PET-OMat-S (machine-learned potential) run on Y4AgAuMg2 in P4/mmm, 1 + 1 superlattice finished: incompressibility = 54 GPa
HSE12s run on LaYIr2AlGa2 in Cm, 1 + 1 superlattice finished: computed electronic band gap = 0.00 eV
PET-OMAD-S (machine-learned potential) run on Zr2HfGeO8 in I-4, 1 + 1 superlattice finished: average volume per atom = 10.8 Å^3/atom
LDA run on Co2FeAl in Fm-3m finished: total magnetic moment per atom = 1.20 μ_B/atom; vs experimental value: saturation moment per atom 1.3 μB (Heusler, polycrystal, 4.2 K, SQUID magnetometry)
rSCAN run on Sc4InGaS2 in P-3m1, 2 + 2 superlattice finished: density of electronic states g(E) within roughly 0.4 eV on either side of the Fermi level = 0.516 states/eV per atom
PET-OMat-S (machine-learned potential) run on MnFe2 in Fmmm finished: E_f = 0.05 eV per atom
PBEsol run on MgCdTe2 in P-3m1, 1 + 1 superlattice finished: average volume per atom = 26.7 Å^3/atom
r2SCAN run on Sc2IrCo in Fm-3m finished: average volume per atom = 16.2 Å^3/atom